Task: estimate the MGGAC result for a (110)-cut slab of RhCu₄Al₅ (about 9 Å thick ({310} on the underlying cubic axes), with Ag for the outermost Cu).
Answer: electronic density of states near the Fermi level (within about 0.2 eV) 0.316 states/eV per atom

Q: What does HSE06 give for the (110) surface of Co₄AgAl₅ (P4/mmm) (6.0 Å film)?
A: The electronic density of states near the Fermi level (within about 0.2 eV) is 0.433 states/eV per atom.

Q: What does r²SCAN give for the (11-20) surface of PtNi₂Cu₃ (P3m1) (7.8 Å film)?
A: The electronic density of states near the Fermi level (within about 0.2 eV) is 0.692 states/eV per atom, the spin polarization ratio near the Fermi energy is -44.74 % and the largest single-site spin moment (m_max) is 1.120 μ_B.

Q: What does AM05 give for a (100)-cut slab of YFe₄Ge₂ (about 7 Å thick)?
A: The electronic density of states near the Fermi level (within about 0.2 eV) is 0.988 states/eV per atom, the spin polarization ratio near the Fermi energy is -17.81 % and the largest single-site spin moment (m_max) is 1.994 μ_B.

Task: estimate the r²SCAN+SOC result for Sc6In2N (Fm-3m).
Answer: electronic density of states near the Fermi level (within about 0.2 eV) 0.975 states/eV per atom

Q: What does r²SCAN give for a (100)-cut slab of Hf₄Fe (about 12 Å thick)?
A: The electronic density of states near the Fermi level (within about 0.2 eV) is 0.931 states/eV per atom, the spin polarization ratio near the Fermi energy is -0.69 % and the largest single-site spin moment (m_max) is 1.150 μ_B.

Task: estimate the HSE06 result for MgHf₂Ir₃ (P4/mmm).
Answer: electronic density of states near the Fermi level (within about 0.2 eV) 0.287 states/eV per atom

Q: What does HSE06 give for the (0001) surface of NbW₂ (P-3m1) (11.0 Å film)?
A: The electronic density of states near the Fermi level (within about 0.2 eV) is 0.739 states/eV per atom.

Task: estimate the PBEsol result for the (11-20) surface of BaAuSn (P6₃/mmc) (4.7 Å film).
Answer: electronic density of states near the Fermi level (within about 0.2 eV) 0.984 states/eV per atom

Q: What does HSE06 give for the (001) surface of Mg5In6Ga (Immm) (20.2 Å film) (remark: doubtful)?
A: The electronic density of states near the Fermi level (within about 0.2 eV) is 0.332 states/eV per atom.

Q: What does PBEsol give for La₃Fe₂B₂N₃ (I4/mmm)?
A: The electronic density of states near the Fermi level (within about 0.2 eV) is 0.356 states/eV per atom, the spin polarization ratio near the Fermi energy is -19.95 %, the G_VRH is 63.49 GPa, the Young's modulus (Voigt–Reuss–Hill average) is 167.7 GPa, the single-crystal elastic constant C11 is 223.3 GPa and the single-crystal elastic constant C12 is 174.2 GPa.

Q: What does HSE06 give for the (001) surface of Co5Pt2 (C2/m) (11.4 Å film)?
A: The electronic density of states near the Fermi level (within about 0.2 eV) is 0.284 states/eV per atom, the spin polarization ratio near the Fermi energy is -26.71 % and the largest single-site spin moment (m_max) is 2.387 μ_B.

Q: What does HSE06 give for the (100) surface of VRh (Cmmm) (11.5 Å film)?
A: The electronic density of states near the Fermi level (within about 0.2 eV) is 0.625 states/eV per atom.

Q: What does r²SCAN give for the (11-20) surface of ScAuIn (P-6m2) (11.6 Å film)?
A: The electronic density of states near the Fermi level (within about 0.2 eV) is 0.836 states/eV per atom.

Task: estimate the HSE06 result for the (110) surface of V₃P (I-4) (13.1 Å film).
Answer: electronic density of states near the Fermi level (within about 0.2 eV) 0.465 states/eV per atom

Task: estimate the r²SCAN result for BaLa₄ (I4/mmm).
Answer: electronic density of states near the Fermi level (within about 0.2 eV) 1.495 states/eV per atom

Q: What does LDA give for Pd₅Ag₄ (I4/mmm)?
A: The electronic density of states near the Fermi level (within about 0.2 eV) is 0.551 states/eV per atom.

Q: What does r²SCAN give for a (0001)-cut slab of Fe₂Co₃ (about 10 Å thick ({111} on the underlying cubic axes), with Ru for the outermost Fe)?
A: The electronic density of states near the Fermi level (within about 0.2 eV) is 1.011 states/eV per atom, the spin polarization ratio near the Fermi energy is -18.17 % and the largest single-site spin moment (m_max) is 1.906 μ_B.

Task: estimate the HLE17 result for the (10-11) surface of FeNi₆ (R-3) (4.1 Å film).
Answer: electronic density of states near the Fermi level (within about 0.2 eV) 1.110 states/eV per atom and largest single-site spin moment (m_max) 3.117 μ_B

Q: What does r²SCAN give for the (10-11) surface of Mo₆Ni₇ (R-3m) (4.0 Å film)?
A: The electronic density of states near the Fermi level (within about 0.2 eV) is 1.123 states/eV per atom.

Q: What does r²SCAN give for a (001)-cut slab of ZrPdIn₂ (about 10 Å thick (on the ordered crystal's own axes), with Al for the outermost In)?
A: The electronic density of states near the Fermi level (within about 0.2 eV) is 0.596 states/eV per atom.

Task: estimate the optB88-vdW result for a (11-20)-cut slab of TiMoC (about 8 Å thick, with Al for the outermost Ti).
Answer: electronic density of states near the Fermi level (within about 0.2 eV) 0.813 states/eV per atom

Q: What does rVV10 give for a (100)-cut slab of MgSnP (about 9 Å thick (on the ordered crystal's own axes), with In for the outermost Mg) (remark: doubtful)?
A: The electronic density of states near the Fermi level (within about 0.2 eV) is 0.572 states/eV per atom.

Task: estimate the r²SCAN result for Sc6AgTe2 (P-62m).
Answer: electronic density of states near the Fermi level (within about 0.2 eV) 0.983 states/eV per atom

Q: What does PBEsol give for the (100) surface of ScRu₂Ga₂ (P4/mbm) (7.0 Å film)?
A: The electronic density of states near the Fermi level (within about 0.2 eV) is 0.672 states/eV per atom.

Q: What does r²SCAN give for the (11-20) surface of TaNb₂VN₄ (P-6m2) (4.3 Å film)?
A: The electronic density of states near the Fermi level (within about 0.2 eV) is 0.720 states/eV per atom.

Task: estimate the PBEsol result for Ag₅Cu₄ (I4/mmm).
Answer: electronic density of states near the Fermi level (within about 0.2 eV) 0.304 states/eV per atom

Task: estimate the HSE03 result for a (100)-cut slab of LaRhPdSbAs (about 9 Å thick (on the ordered crystal's own axes), with Cu for the outermost Rh).
Answer: electronic density of states near the Fermi level (within about 0.2 eV) 0.329 states/eV per atom

Q: What does HSE06 give for the (100) surface of VPt₄Pd₂ (C2/m) (8.6 Å film)?
A: The electronic density of states near the Fermi level (within about 0.2 eV) is 0.683 states/eV per atom.

Q: What does HSE06 give for the (11-20) surface of Au₂In₂SnBi (R3m) (9.3 Å film)?
A: The electronic density of states near the Fermi level (within about 0.2 eV) is 0.427 states/eV per atom.

Task: estimate the HSE06 result for the (100) surface of EuCuGa3 (I4mm) (8.4 Å film) (remark: not the ground state; doubtful).
Answer: electronic density of states near the Fermi level (within about 0.2 eV) 0.448 states/eV per atom and spin polarization ratio near the Fermi energy 21.48 %

Q: What does HISS+SOC give for BaIrGe (P4/nmm)?
A: The electronic density of states near the Fermi level (within about 0.2 eV) is 0.538 states/eV per atom.